Computed values

| Formula | Case | Theory | Bader charge on the reacting Cu atom in the transition state [e] | Bader charge on the reacting C atom in the transition state [e] | Bader charge on the reacting H atom in the transition state [e] |
|---|---|---|---|---|---|
| Cu (111), bare | reaction BuCN → C5H8N* + H* (by C-H scission; BuCN = pentanenitrile), 0.88 nm² supercell | r²SCAN+rVV10 | 0.11 | 0.05 | -0.16 |